NaBiSSe (R3m); GGA-PBEsol; frequency of the lowest Γ-point optical mode (negative values denote imaginary frequencies): 86.13 1/cm; one-third of the trace of the high-frequency dielectric tensor: 9.684; mean long-wavelength refractive index: 3.112
Ba₂Zn₂AsSbF₂ (P4mm); GGA-PBEsol; cell volume per atom: 22 Å³/atom
LaZn₃Ge (I4mm); PET-OMat-S (machine-learned potential); cell volume per atom: 20 Å³/atom
LaAgOS (Cmme); WC; calculated band gap: 1.7 eV